Calculated properties

[PBE0-D3(BJ) on r²SCAN+rVV10 geometries] a-HfAl2O5, reaction Hf-O + HCl → Hf-Cl + H-O of one molecule with one Hf-O bond, at one 2.07 Å bond picked as typical, with the attacked Hf bonded to 7 O, and the leaving O to 1 Al and 2 Hf at angles of 109° and 114° to the bond (remark: the same calculation in r2SCAN+rVV10 missed its lab check on reaction energies; a learned potential made the glass; other bonds change too; the search is unsure in glasses with a metal; the molecule falls apart with no barrier; the attacked bond doesn't fully break): energy of the product minus that of the free molecule plus the empty glass = 1.53 eV